We ran MGGAC on a two-dimensional structure of TeSe2 (R-3m, rhombohedral) (2 layers) and found that its electron affinity is 5.04 eV.
When a two-dimensional structure of hafnium zirconium titanium sulfide (HfZrTi2S8) (C2/m, monoclinic) (2 layers) is calculated with rVV10, the electron affinity is 5.81 eV.
When a two-dimensional structure of Sb2SSeTe is calculated with PBEsol, the electron affinity is 4.66 eV.
When the (100) surface of K2CuVS4 (Fddd) (4.0 Å film) is calculated with HSE06, the electron affinity is 3.48 eV.
When a (10-10)-oriented surface of lithium rhodium sulfide (LiRhS2) (P-3m1, trigonal) (6.2 Å film) is calculated with PBEsol, the electron affinity is 5.44 eV.
We ran r2SCAN on a (001)-oriented surface of LiInSi2O6 (C2/c, monoclinic) (7.6 Å film) and found that its electron affinity is 4.11 eV.
We ran BEEF-vdW on a (010)-oriented surface of Cu2HgGeS3Te (Cm, monoclinic) (4.0 Å film) and found that its electron affinity is 4.53 eV.
When a (100)-oriented surface of β-silver gallium oxide (8.2 Å film) is calculated with LDA, the electron affinity is 5.52 eV.
When a (11-20)-oriented surface of Sc2CSe (R3m, rhombohedral) (5.6 Å film) is calculated with LDA, the electron affinity is 2.66 eV.
We ran PBEsol on the (110) surface of GeSi3 (I-42d) (3.9 Å film, hydrogen-capped) and found that its electron affinity is 2.97 eV.
When a (001)-oriented surface of UPO4Cl (Cmcm, orthorhombic) (3.5 Å film) is calculated with PBEsol+U, the electron affinity is 3.96 eV.
We ran TASK on a two-dimensional structure of ordered WSe1.5Te0.5 (P2/m, monoclinic) (1 layer) (remark: doubtful) and found that its electron affinity is 3.59 eV.
When the (100) surface of MgZn2Se3 (I-4m2) (10.1 Å film) is calculated with r2SCAN, the electron affinity is 3.53 eV.
When a (110)-oriented surface of K3BP2 (C2/c, monoclinic) (6.2 Å film) is calculated with r2SCAN+D3(BJ), the electron affinity is 1.25 eV.
We ran r2SCAN on a (11-20)-oriented surface of copper bismuth sulfide (CuBiS2) (R-3m, rhombohedral) (8.3 Å film) and found that its electron affinity is 3.42 eV.
We ran LDA on a two-dimensional structure of zirconium titanium tin sulfide (ZrTi2Sn2S10) (C2/m, monoclinic) (2 layers) and found that its electron affinity is 6.19 eV.
We ran PBEsol on the (11-20) surface of Ba2TlPCl2 (P-6m2) (6.6 Å film) and found that its electron affinity is 2.59 eV.
We ran r2SCAN on a two-dimensional structure of zirconium tin selenide (Zr4SnSe10) and found that its electron affinity is 5.41 eV.
When a (100)-oriented surface of magnesium selenite (Pnma, orthorhombic) (5.9 Å film) is calculated with r2SCAN, the electron affinity is 3.02 eV.
When a (010)-oriented surface of Sr2ZnPBi (P21/m, monoclinic) (4.5 Å film) is calculated with N12, the electron affinity is 2.60 eV.
We ran r2SCAN+D3(BJ) on a two-dimensional structure of ordered ZrSe1.5Te0.5 (Cm, monoclinic) (1 layer) and found that its electron affinity is 5.07 eV.
When a (11-20)-oriented surface of strontium indium phosphide (SrIn2P2) (R-3m, rhombohedral) (4.1 Å film) is calculated with SOGGA, the electron affinity is 2.66 eV.
When a sheet of Pt2SSe3 (Cm) (1 layer) is calculated with rVV10 (remark: doubtful), the electron affinity is 4.79 eV.
We ran HSE06 on a (100)-oriented surface of magnesium cadmium oxide (MgCd2O3) (Cmc21, orthorhombic) (5.3 Å film) and found that its electron affinity is 3.65 eV.